Calculated properties

ordered In$_{0.5}$Ga$_{0.5}$P$_{0.5}$Sb$_{0.5}$ [No. 160] / r2SCAN meta-GGA / shear modulus (Hill average): 34.38 GPa / Young's modulus (Hill average): 86.67 GPa / elastic constant C11: 112.9 GPa / elastic constant C12: 37.73 GPa / elastic constant C13: 29.00 GPa